## [Hg(SO4)2(H2O)4]2- (solvent: water), octahedral, singlet, ligand bound by 2 sulfuryl O; ligand, in any protonation state: sulfate
B3LYP-D4/C-PCM with 12 explicit outer waters results
mean bond length from Hg to the ligand's sulfuryl O: 2.369 Å
mean bond length from Hg to water: 2.448 Å
number of hydrogen bonds donated to the outer waters: 4
number of hydrogen bonds accepted from the outer waters: 10